SrZn2In5 (space group Immm) by DFT-r2SCAN -> free-carrier plasma frequency 4.74 eV, RMS Fermi velocity 7.73 ×10⁵ m/s, ρλ 18.6 ×10⁻¹⁶ Ω m², min. plasma freq. 4.30 eV, highest plasma frequency ω_p in any direction 5.48 eV, resistivity–mean free path product along the best axis 14.6 ×10⁻¹⁶ Ω m²
CsAu2SbSe4 (space group I222) by r²SCAN+rVV10 -> d_NN(Au–Se) 2.43 Å, d_NN(Sb–Se) 2.52 Å, d_NN(Cs–Se) 3.69 Å